Calculations on GdRu3B2 [P6/mmm] with r2SCAN yield a formation energy of -0.48 eV/atom.

With r²SCAN+rVV10, we obtain for SeSiTe [#14] a formation energy of -0.27 eV/atom.

With HSE06, we obtain for LiBe4In4Al5Si6N20 [Pc] a formation energy of -1.02 eV/atom.

Calculations on Co2Ni4Si3 [#62] with r2SCAN yield a formation energy of -0.45 eV/atom.

With r²SCAN+U, we obtain for CuFeCrO3 [Cmcm] a formation energy of -1.37 eV/atom.

With r²SCAN+U+rVV10, we obtain for Cr4F14O [#12] a formation energy of -2.57 eV/atom.

With r2SCAN, we obtain for Cd2Cu2O5 [#15] a formation energy of -0.91 eV/atom.

With r²SCAN+rVV10, we obtain for Nb3Rh2As2 [P21/m] a formation energy of -0.64 eV/atom.

With r²SCAN+rVV10, we obtain for In3Lu2P5 [#6] (spin-paired calculation) a formation energy of -0.85 eV/atom.

Calculations on Ag2AlSn3Ge3 [Cmcm] (no spin) with r2SCAN yield a formation energy of 0.03 eV/atom.

Calculations on Si3BP5 [P222] with r²SCAN+rVV10 yield a formation energy of -0.16 eV/atom.

With r²SCAN+rVV10, we obtain for BiICl2 [Cmcm] a formation energy of -0.96 eV/atom.